DFT results

cesium magnesium cadmium phosphide Cs$_{2}$MgCdP$_{2}$ (space group P$\bar{4}$m2), neutral vacant P site, 24-atom cell, from the pure elements / r2SCAN meta-GGA / energy of formation: 3.04 eV
copper metasilicate (space group Pmma), vanadium dopant on a Cu site, 25% V / r2SCAN+D3(BJ) (remark: not the ground state) / theoretical HOMO-LUMO energy gap ΔE$_{HL}$: 0.000 eV